Simulation summary

PBEsol run on OH-terminated amorphous SiO2 (4.1 OH nm⁻²), band of the bend of OH bonded to Si (mixed with the Si-O stretch of OH bonded to Si; the lower in wavenumber of 2 such; 2 modes per cell) at the reacting site after the step O-H* + (O)2Hf(C5H5)(NMe2)* → (O)3Hf(C5H5)* + HNMe2 (earlier: HfCp(NMe2)3 binds at O-H and loses NMe2 as HNMe2, then the grafted group loses NMe2 as HNMe2 to another O-H), cell covering 1.5 square nanometres (remark: not checked against measurements; one small patch, and a learned potential made the glass; the product may have lower forms) finished: integrated IR absorption intensity per cell, polarised along the surface normal = 57 km/mol